DFT results

free-standing rock-salt (Fm-3m) MgO(100) slab with 8 cation layers, 2×2 supercell, 2 × (NH substituted for O) per 35 Å² cell on each surface by r2SCAN+rVV10 (remark: the same calculation in HSE06 missed its lab check; sensitive to the arrangement of H; the k-mesh can miss a band edge) -> ionization energy from the bulk VBM averaged over both surfaces 5.20 eV
free-standing α-Al2O3(0001) thin film (corundum, R-3c, 4 cation layers), indices defined for lattice constants 4.8, 4.8, 13.0 Å, nothing adsorbed by r2SCAN+rVV10 (remark: the same calculation in HSE06 missed its lab check; the k-mesh can miss a band edge) -> ionization energy from the bulk VBM averaged over both surfaces 6.65 eV
a free-standing (100) film of 6 cation layers cut from monoclinic (P21/c) ZrO2, in-plane lattice relaxed, with areas as cut, bare by HSE06 on r2SCAN+rVV10 geometries (remark: not checked against measurements; the k-mesh can miss a band edge) -> ionisation energy I (mean of top and bottom faces) 8.27 eV, electron affinity referenced to the mean vacuum level of the two surfaces 3.26 eV, calculated band gap (counting any surface states) 5.01 eV
a free-standing (001) film of 7 cation layers cut from brookite (Pbca) TiO2, indexed on a 9.2 × 5.4 × 5.1 Å cell, bare by r2SCAN+rVV10 (remark: the same calculation in HSE06 missed its lab check; the k-mesh can miss a band edge) -> ionization energy from the bulk VBM averaged over both surfaces 7.49 eV
a free-standing (110) film of 10 cation layers cut from zinc blende (F-43m) GaN, indexed on a 4.5 × 4.5 × 4.5 Å cell, bare by r2SCAN+rVV10 (remark: not checked against measurements; the k-mesh can miss a band edge) -> ionisation energy I (mean of top and bottom faces) 5.99 eV, electron affinity referenced to the mean vacuum level of the two surfaces 4.08 eV, calculated band gap (counting any surface states) 1.91 eV
substrate-free SnO2 film (tetragonal rutile, P42/mnm) with (100) orientation and 6 layers of cations, double-sided adsorption, 1 NH3 per side per (2×1) cell of 30 Å² by one-shot HSE06 on r2SCAN+rVV10 orbitals and geometries (remark: this method missed its lab check; sensitive to the arrangement of H; the k-mesh can miss a band edge) -> ionization energy from the bulk VBM averaged over both surfaces 7.16 eV
free-standing (11-20) film of 4 cation layers cut from hexagonal (P-3m1) La2O3, indices defined for lattice constants 3.9, 3.9, 6.1 Å, nothing adsorbed by HSE06 on r2SCAN+rVV10 geometries (remark: this method missed its lab check; the k-mesh can miss a band edge) -> ionization energy from the bulk VBM averaged over both surfaces 4.87 eV
a free-standing (211) film of 5 cation layers cut from antipolar orthorhombic (Pbca) HfO2, indexed on a 10.0 × 5.2 × 5.0 Å cell, at +1.5% biaxial strain, bare by r2SCAN+rVV10 (remark: not checked against measurements; the k-mesh can miss a band edge) -> ionisation energy I (mean of top and bottom faces) 6.97 eV, electron affinity referenced to the mean vacuum level of the two surfaces 2.67 eV, calculated band gap (counting any surface states) 4.30 eV
free-standing (010) slab of polar orthorhombic (Pca21) Hf0.5Zr0.5O2 with 6 cation layers, polar axis c, Hf and Zr in alternate planes, in-plane lattice relaxed, with areas as cut, bare by HSE06 on r2SCAN+rVV10 geometries (remark: not checked against measurements; the k-mesh can miss a band edge) -> ionisation energy I (mean of top and bottom faces) 8.17 eV, electron affinity referenced to the mean vacuum level of the two surfaces 2.95 eV, calculated band gap (counting any surface states) 5.23 eV
a free-standing (0001) film of 4 cation layers cut from wurtzite (P63mc) AlN, 2×2 cell, with 3 × (OH⁻ added on the positive face and H⁺ added on the negative face) per 33 Å² cell by r2SCAN+rVV10 (remark: the same calculation in HSE06 missed its lab check; sensitive to the arrangement of H; the k-mesh can miss a band edge) -> bulk-based ionization potential (IP) of the positive polar face 5.74 eV, E_vac − E_VBM(bulk) at the negative polar surface 4.50 eV
(0001)-cut slab of B4 (wurtzite, P63mc) ZnO with 3 cationic layers and vacuum on both sides, 2×2 in-plane supercell, A = 36 Å², 2 OH⁻ added to the positive termination and an equal number of H⁺ to the negative one by r2SCAN+rVV10 (remark: the same calculation in HSE06 missed its lab check; sensitive to the arrangement of H; the k-mesh can miss a band edge) -> bulk-based ionization potential (IP) of the positive polar face 4.15 eV, E_vac − E_VBM(bulk) at the negative polar surface 4.99 eV
substrate-free GeO2 film (tetragonal rutile, P42/mnm) with (001) orientation and 7 layers of cations, clean slab by r2SCAN+rVV10 (remark: not checked against measurements; the k-mesh can miss a band edge) -> ionisation energy I (mean of top and bottom faces) 7.25 eV, electron affinity referenced to the mean vacuum level of the two surfaces 5.93 eV, calculated band gap (counting any surface states) 1.32 eV
a free-standing (110) film of 5 cation layers cut from cubic (fluorite, Fm-3m) CeO2, bare by r2SCAN+rVV10 (remark: the same calculation in HSE06 missed its lab check; the k-mesh can miss a band edge) -> ionization energy from the bulk VBM averaged over both surfaces 5.48 eV
vacuum-separated ZrO2 (101) slab containing 6 cation planes and constructed from the tetragonal structure (space group P42/nmc), Miller indices based on a 3.6 × 3.6 × 5.2 Å unit cell, unpassivated, 1 Sr_Zr + 1 V_O per 45 Å² cell, Sr in the first subsurface cation layer by one-shot HSE06 on r2SCAN+rVV10 orbitals and geometries (remark: not checked against measurements; the k-mesh can miss a band edge) -> dopant-side surface ionization potential 7.03 eV, ionization potential on the side away from the dopants 7.89 eV, electron affinity (E_vac − EC), near-dopant face 1.54 eV, χ (surface far from the dopants) 2.39 eV, calculated band gap (counting any surface states) 5.49 eV